Calculations on Zr4FeCu3 (P4/mmm) with hybrid DFT (HSE06) yield a net moment of 0.27 μB/atom.
With hybrid DFT (HSE06), we obtain for trigonal Hf2TaNb3N6 (P3m1) a density of states within about 0.4 eV of the Fermi level of 0.187 states/eV per atom.
Calculations on a neutral missing Te atom (next to 1 Ag and 3 Ni) in tetragonal AgNi5Te8 (I-4m2) (28 atoms/cell) with DFT (LDA) yield a density of states within about 0.4 eV of the Fermi level of 0.624 states/eV per atom.
Calculations on tetragonal BaTeS2 (P4mm) with DFT-PBEsol yield a volume of 27.3 Å³/atom.
Calculations on triclinic Nb3V3Mo6Si4 (P1) with hybrid DFT (HSE06) yield a volume of 14.4 Å³/atom.
Calculations on palmierite-type Sr3V2O8 with DFT (r2SCAN) yield an energy of formation of -3.16 eV/atom.
Calculations on hexagonal Mn3Fe2Ge3 (P63/mcm) with PBEsol+DMFT yield a largest lasting moment of a d shell in the paramagnet of 2.738 μB and a largest instantaneous moment of a d shell of 3.106 μB.
With DFT (r2SCAN), we obtain for the tetragonal Nb6VPd(100) surface (I4/mmm) (9.1 Å thick film) a density of states within about 0.2 eV of the Fermi level of 1.032 states/eV per atom.